formula  symmetry  case  theory  remark  result
EtSH adsorbed on hydroxylated monoclinic HfO2(-111), with 2.3 terminal OH, 2.3 bridging OH and 2.3 H2O per nm²  -  coverage 0.76 per nm², intact  r²SCAN+rVV10  -  minimum S-Hf distance between adsorbate S and surface Hf 2.87 Å
gaseous ZnCl(OH)  -  name: chloro(hydroxo)zinc  CCSD(T)//ωB97X-D3(BJ)  not checked against measurements  ionisation energy (vertical) 11.45 eV; AIE 11.19 eV; EA (adiabatic) 0.62 eV; first VDE of the corresponding monoanion 2.09 eV
TiSi2  Fddd  Si vacancy at the stacking fault on (001), with a shift of 1/4[110], axes b < a < c  DFT (r2SCAN)  not checked against measurements  E_seg at the site nearest the fault plane, negative for binding -0.034 eV; E_seg at the most stable site near the fault, negative for binding -0.072 eV
wurtzite GaN with O on 6.25% of the anion sites and compensating vacancies on 2.08% of the cation sites  -  stress-free, Ga47N45O3 cell  DFT (LDA)  the same calculation in r2SCAN+rVV10 missed its lab check  high-frequency relative permittivity ε∞ perpendicular to c 5.52; electronic dielectric constant along [0001] 5.68
SiClI2 adspecies on the Si termination of TaSi2(10-12)  -  -  RPBE//rev-vdW-DF2  the same calculation in rev-vdW-DF2 missed its lab check  energy of formation from HCl(g), SiH4(g), HI(g) and H2(g) -2.17 eV
bare AlN(10-10) surface  -  Cl atom (in ClMoO2; bonded to Mo) of the adsorbed product of the step MoO2Cl2 → MoO2Cl* + Cl*, coverage 1.08 per nm²  PBEsol ΔSCF on r²SCAN+rVV10 geometries  its lab check passed, but had no case like this; the product may have lower forms  Cl 2p3/2 BE (vs. E_vac of the adsorbate-free surface, one-point calibration to experiment) 203.70 eV
the gas-phase dissociative electron attachment e⁻ + GeCl(OH)3 → GeCl(OH)2 + OH⁻  -  -  CCSD(T)//ωB97X-D3(BJ)  not checked against measurements  thermodynamic threshold energy at 0 K 2.70 eV
isolated neutral Ar–Ni diatomic system  -  lowest electronic state found, relative to the separate atoms  scalar-relativistic MP2  not checked against measurements; far from CCSD(T), as second order isn't enough  interatomic potential at 1.3 Å 14.00 eV; interatomic potential at 1.4 Å 7.755 eV; interatomic potential at 1.5 Å 3.960 eV; interatomic potential at 1.6 Å 1.992 eV
third activated complex formed as water breaks the Si–N bond of Si(NH2)2F-NHSiH3 (a cluster mimicking silicon nitride) with the help of H3PO4 in an aqueous medium  -  3 further explicit waters, etchant at 1 mol/L, associative path; at this point: Si-O forms  B3LYP-D4/C-PCM  -  Si-N bond distance (bond to the leaving group) 1.729 Å; modulus of the imaginary frequency ωi 70 cm^-1; incipient Si–O bond length 2.965 Å; ∠(incoming group···central atom–leaving group) 169 degrees
amorphous InGaZnO4 (cooled at 270 K/ps)  -  H atom (neighbours Ga at 1.65 Å (which has 3 O), Zn at 1.83 Å (3 O); nearest O at 2.71 and 2.78 Å) at an O vacancy holding two H (charge 0; as two H on metals; the missing O was bonded to 1 In, 1 Ga and 2 Zn; nearest metals Ga at 1.9 Å, Zn at 2.1 Å, Zn at 3.1 Å, In at 3.3 Å and In at 3.4 Å)  DFT (r2SCAN)  such values missed their lab check, which had only other elements; a learned potential made the glass; includes a lasting rearrangement of the glass  ²H quadrupolar coupling constant (C_Q) 0.078 MHz; EFG tensor asymmetry 0.09
zinc-blende GaP  F-43m  vacancy of Ga next to a vacancy of P, charge -3, spin 1/2, about Cs symmetry, nucleus: P with 4 Ga at 2.35 to 2.41 Å, 2.41 Å from the atom with the most spin  r²SCAN on HSE06 geometries  the isotropic part lacks core polarization  isotropic component of the phosphorus-31 hyperfine tensor 154 MHz; ³¹P anisotropic hyperfine coupling constant b (A∥ = a + 2b) 14.2 MHz
Cl_Si at the (114)[1-10] symmetric tilt grain boundary in C11b WSi2  -  one solute atom per 0.82 nm²  DFT-PBEsol  not checked against measurements  ΔW_sep per solute atom (Rice-Wang), as-cleaved solute site, negative for embrittlement -2.57 eV